First-principles data

When L10 PtPd in P4/mmm is calculated with HSE, the density of states within about 0.2 eV of the Fermi level is 1.141 states/eV per atom and the mean Fermi velocity is 4.635 10⁵ m/s.
We ran LAK on HfPt2Cu in No. 123 and found that its density of states within about 0.2 eV of the Fermi level is 0.536 states/eV per atom and its mean Fermi velocity is 4.067 10⁵ m/s.
When YScAs2 in R-3m is calculated with LDA, the density of states within about 0.2 eV of the Fermi level is 0.137 states/eV per atom.
We ran r²SCAN on ErPtBi in No. 216 ((001) plane strained biaxially by +1%) (remark: doubtful: the differences between the cells may be largely numerical noise or rounding) and found that its density of states within about 0.2 eV of the Fermi level is 2.249 states/eV per atom, its mean Fermi velocity is 0.385 10⁵ m/s and its spin polarisation near the Fermi level is -96.04 %.
When W6GeSi in Pm-3 is calculated with HSE, the density of states within about 0.2 eV of the Fermi level is 0.329 states/eV per atom.
We ran r²SCAN+rVV10 on TiAuIn in P63/mmc and found that its density of states within about 0.2 eV of the Fermi level is 0.850 states/eV per atom.
We ran r²SCAN on TaVW2 in No. 10 and found that its density of states within about 0.2 eV of the Fermi level is 0.861 states/eV per atom, its mean Fermi velocity is 4.733 10⁵ m/s, its Drude plasma energy (mean over directions) is 7.083 eV and its resistivity times mean free path, ρλ (mean over directions) is 6.584 10⁻¹⁶ Ω m².
We ran GGA-PBEsol on Pt2B in Pnnm and found that its density of states within about 0.2 eV of the Fermi level is 0.242 states/eV per atom, its shear modulus (Hill average) is 61.83 GPa, its Young's modulus (Hill average) is 171.6 GPa, its Drude plasma energy (mean over directions) is 5.641 eV, its resistivity times mean free path, ρλ (mean over directions) is 13.08 10⁻¹⁶ Ω m² and its Poisson's ratio (Hill average) is 0.387.
We ran LDA on NbRu2Cu in No. 123 and found that its density of states within about 0.2 eV of the Fermi level is 1.063 states/eV per atom and its mean Fermi velocity is 3.058 10⁵ m/s.
When TiNiSi in No. 129 (constrained to the ZrNiSi lattice) is calculated with r²SCAN, the density of states within about 0.2 eV of the Fermi level is 0.575 states/eV per atom, the Drude plasma energy (mean over directions) is 2.270 eV, the Drude plasma energy (in the basal plane) is 2.536 eV, the Drude plasma energy (along c) is 1.610 eV, the resistivity times mean free path, ρλ (mean over directions) is 19.89 10⁻¹⁶ Ω m² and the resistivity times mean free path, ρλ (in the basal plane) is 15.91 10⁻¹⁶ Ω m².
We ran SCAN on ScNiCuAl in No. 216 and found that its density of states within about 0.2 eV of the Fermi level is 0.538 states/eV per atom and its mean Fermi velocity is 5.074 10⁵ m/s.
When L12 YAl3 in Pm-3m is calculated with HSEsol, the density of states within about 0.2 eV of the Fermi level is 0.247 states/eV per atom and the mean Fermi velocity is 9.813 10⁵ m/s.
When ScAgCd2 in Fm-3m (+1.6% biaxial strain in the (111) plane) is calculated with GGA-PBEsol, the density of states within about 0.2 eV of the Fermi level is 0.448 states/eV per atom, the mean Fermi velocity is 5.623 10⁵ m/s, the energy relative to the unstrained cell is 5.481 meV/atom and the mean in-plane stress, positive in tension is 2.820 GPa.
We ran GGA-PBEsol on ordered Hg0.5Zn0.5GeBi2 in No. 82 and found that its density of states within about 0.2 eV of the Fermi level is 0.151 states/eV per atom.
We ran HSE on WRu in No. 65 (constrained to the TaRu lattice) and found that its density of states within about 0.2 eV of the Fermi level is 0.272 states/eV per atom and its mean Fermi velocity is 5.749 10⁵ m/s.
When Zr2AgGa in P4/mmm is calculated with SOGGA, the density of states within about 0.2 eV of the Fermi level is 0.809 states/eV per atom, the mean Fermi velocity is 3.910 10⁵ m/s, the shear modulus (Hill average) is 47.26 GPa, the Young's modulus (Hill average) is 125.4 GPa, the elastic constant C11 is 150.1 GPa and the elastic constant C12 is 99.50 GPa.
When rock-salt NbC in Fm-3m (+2.25% uniaxial strain along [111]) is calculated with BEEF-vdW, the density of states within about 0.2 eV of the Fermi level is 0.382 states/eV per atom, the mean Fermi velocity is 7.732 10⁵ m/s, the energy relative to the unstrained cell is 6.969 meV/atom and the uniaxial stress, positive in tension is 9.219 GPa.
When Pt4Pd3Al in No. 139 is calculated with LDA, the density of states within about 0.2 eV of the Fermi level is 1.116 states/eV per atom.
We ran WC on Ag3AuAl4 in No. 123 and found that its density of states within about 0.2 eV of the Fermi level is 0.263 states/eV per atom.
When VNb2 in P-3m1 is calculated with AM05, the density of states within about 0.2 eV of the Fermi level is 1.631 states/eV per atom.
When Mg2Y2AgAu3 in No. 107 is calculated with GGA-PBEsol, the density of states within about 0.2 eV of the Fermi level is 0.512 states/eV per atom.
When TaPt8 in No. 139 is calculated with optB88-vdW, the density of states within about 0.2 eV of the Fermi level is 0.906 states/eV per atom.
When La2Ir2Ni in No. 71 ((001) plane strained biaxially by +4.5%) is calculated with r²SCAN, the density of states within about 0.2 eV of the Fermi level is 0.499 states/eV per atom, the energy relative to the unstrained cell is 51.74 meV/atom and the mean in-plane stress, positive in tension is 8.185 GPa.
We ran LDA on Rh2Cu in No. 139 (constrained to the Au2Cu lattice) and found that its density of states within about 0.2 eV of the Fermi level is 1.649 states/eV per atom and its mean Fermi velocity is 2.614 10⁵ m/s.
We ran MS-B86bl on SrMgZnAl in F-43m (at 1.5 GPa) and found that its density of states within about 0.2 eV of the Fermi level is 0.327 states/eV per atom and its mean Fermi velocity is 8.851 10⁵ m/s.
We ran LDA (VWN) on TiNbSiC in No. 187 (constrained to the TiNbGaC lattice) and found that its density of states within about 0.2 eV of the Fermi level is 0.500 states/eV per atom.
When IrAu3 in No. 221 (constrained to the IrPd3 lattice) is calculated with MS2 (remark: doubtful), the density of states within about 0.2 eV of the Fermi level is 0.735 states/eV per atom.
When TiAu2 in I4/mmm (+2.4% uniaxial strain along [100]) is calculated with r²SCAN, the density of states within about 0.2 eV of the Fermi level is 0.448 states/eV per atom, the mean Fermi velocity is 3.262 10⁵ m/s, the spin polarisation near the Fermi level is 40.01 %, the largest spin moment on one atom is 0.468 μB, the energy relative to the unstrained cell is -0.122 meV/atom and the uniaxial stress, positive in tension is -0.279 GPa.
When ordered Ge0.75Sn0.25Te in No. 121 is calculated with r²SCAN (remark: doubtful: it relaxed to a cell whose proportions differ from the given one's by over 8%), the density of states within about 0.2 eV of the Fermi level is 0.379 states/eV per atom.
We ran optPBE-vdW on Sr2CuZn in No. 160 and found that its density of states within about 0.2 eV of the Fermi level is 0.680 states/eV per atom and its mean Fermi velocity is 4.922 10⁵ m/s.
We ran WC on TaNi2Si2 in No. 139 and found that its density of states within about 0.2 eV of the Fermi level is 0.500 states/eV per atom.
When B2 VRu in No. 221 is calculated with OFR2, the density of states within about 0.2 eV of the Fermi level is 1.595 states/eV per atom and the mean Fermi velocity is 3.026 10⁵ m/s.